Compound & Symmetry & Case & Method & Remark & Result \\
\hline
amorphous In-Ga-Zn oxide (In:Ga:Zn = 2:1:3) & - & O atom (neighbours Ga at 1.84 Å (which has 4 O), Zn at 1.87 Å (4 O), In at 2.19 Å (6 O); 2.65 Å from the defect) at an O vacancy (charge +2; the missing O was bonded to 2 In and 1 Zn; nearest metals In at 2.3 Å, In at 2.5 Å, Zn at 2.8 Å, Ga at 2.9 Å and Ga at 3.0 Å), 1 eV broadening, energy scale calibrated to ZnO's measured peak & LAK with a full core hole on r²SCAN geometries & not checked against measurements; a learned potential made the glass & peak cross-section of the O K-edge absorption (1st of 2 peaks) 0.96 Mb; peak cross-section of the O K-edge absorption (2nd of 2 peaks) 0.41 Mb \\
alpha-Al₂O₃ & R3̄c & complex of a Ca substitutional on Al and an interstitial H atom, lowest-energy structure taken separately for each charge & HSE06 & the supercell may bias an open shell's anisotropy; not checked against measurements & change in formation energy at a hydrostatic volume change of -1.5% (charge +1, Fermi level at the valence band top) 349 meV; change in formation energy at a hydrostatic volume change of +1.5% (charge +1, Fermi level at the valence band top) -347 meV; change in formation energy at -2% biaxial strain in the (001) plane (charge +1, Fermi level at the valence band top) 857 meV; change in formation energy at +2% biaxial strain in the (001) plane (charge +1, Fermi level at the valence band top) -638 meV; change in formation energy at -1% strain under uniaxial stress along [100] in the most favourable orientation (charge +1, Fermi level at the valence band top) 103 meV; change in formation energy at +1% strain under uniaxial stress along [100] in the most favourable orientation (charge +1, Fermi level at the valence band top) -149 meV \\
TiB₂ & P6/mmm & Au dissolved, Δμ_i ≤ 0 and vacancy E_f ≥ 0 as the only bounds on the rich limits, no limits from other compounds & RPBE on r²SCAN geometries & the same calculation in r2SCAN missed its lab check; may not be converged with the cell's size; this route is in doubt & equilibrium activation energy of diffusion by Ti vacancies, from its most stable site (Ti-rich) 11.56 eV; equilibrium activation energy of diffusion by Ti vacancies, from its most stable site (B-rich) 6.32 eV \\
zincblende GaAs & - & complex of Ga on the As site and an O substitutional on As, lowest-energy structure taken separately for each charge & HSE06 & the spin is unsure & lowest principal value of the elastic dipole (positive if it expands the crystal) (charge +1, Fermi level at the valence band top) -11.7 eV; middle principal value of the elastic dipole (positive if it expands the crystal) (charge +1, Fermi level at the valence band top) -5.1 eV; highest principal value of the elastic dipole (positive if it expands the crystal) (charge +1, Fermi level at the valence band top) 9.3 eV \\
single Co atom adsorbed on a pseudomorphic Al bilayer on Ru(0001) & - & - & r²SCAN+rVV10 & the adatom is metastable, as it's lower once it enters or rearranges the surface; the added element's arrangement is assumed & distance to the nearest Al atom (at its lowest site) 2.34 Å; height above the clean surface's outermost atom (at its lowest site) 1.64 Å; magnitude of its Hirshfeld spin moment (at its lowest site) 1.78 μB \\
interstitial O near the a-HfO₂/a-InGaZnO₄ interface & - & depth 0.0 Å in amorphous HfO₂ measured from interface 1, 2 O bonds in the +2 charge state, 1 Ga + 1 Hf + 1 Zn bonds in the -2 charge state & r2SCAN & one site in one model; a metastable level in HSE06; the glass itself may hold the carrier; includes a wider rearrangement of the stack; the defect moves or rebonds away from this site; not converged with the cell's size; its depth differs with its charge; the same calculation in HSE06 missed its lab check & transition level above valence band of amorphous InGaZnO4 (-1/-2) 0.71 eV \\
bixbyite Y₂O₃ & - & complex of a Ge substitutional on Y and an interstitial H atom, charge +2, C1 symmetry, further mode above the host's phonon bands: the 3rd highest of 3, largest on an O with 1 Ge, 3 Y and 4 O as neighbours & r2SCAN & - & harmonic wavenumber 636 cm-1 \\
TiSi₂ & Cmcm & C49 structure with a < c < b, shear stress on (010) along [100] only, all other components zero & RPBE & the same calculation in r2SCAN missed its lab check; in r2SCAN an instability sets in before the peak & ideal shear strength (first peak of the true stress) 14.8 GPa \\
surface step IrF₆* + B* → IrF₅* + BF* on an Ir(111) slab carrying 21.3 preadsorbed B atoms per nm² & - & slab area 1.03 × 10⁻¹⁴ cm² per cell & r²SCAN+rVV10//rev-vdW-DF2 & the same calculation in rev-vdW-DF2 missed its lab check on clean surfaces' barriers; the surface itself rearranges; an adsorbed state may be short-lived; the search may have missed a lower arrangement of the layer; the barrier may be too low, as DFT didn't follow the whole path; only an estimate, as no saddle converged & activation barrier from the separately adsorbed reactants 1.22 eV \\
Pca2₁ ZrO₂ & - & -1% biaxial strain relative to the polar phase's (101) plane, lowest-energy orientation for this phase & r²SCAN+rVV10 & - & mean Bader charge of Zr 2.69 e; mean Bader charge of O -1.34 e \\
amorphous In-Ga oxide (In:Ga = 1:5) & - & O atom (bonded to 3 Ga; to 4 Ga without the defect; 3.06 Å from the defect) at an O vacancy (charge 0; the missing O was bonded to 1 In and 2 Ga; nearest metals Ga at 1.6 Å, Ga at 2.1 Å, In at 2.2 Å, Ga at 3.0 Å and Ga at 3.3 Å) & HSE06 on r²SCAN geometries & such values missed their lab check; a learned potential made the glass & quadrupole coupling C_Q of ¹⁷O 2.96 MHz \\
SiH2Cl2 adsorbed on Si-terminated NbSi2(10-12) precovered with 9.1 Cl per nm² & - & 1.53 nm² cell & rev-vdW-DF2 & the surface itself rearranges; the layer rearranges into a lower form than its reference; an adsorbed state may be short-lived; it may split as it lands; the layer has a lower arrangement that the search missed; the search may have missed a lower arrangement of the layer; may include a further rebuilding of the surface & net Bader charge on the adsorbate 0.01 e; work function change on adsorption -0.14 eV; highest harmonic wavenumber of the adsorbate 2222 cm-1 \\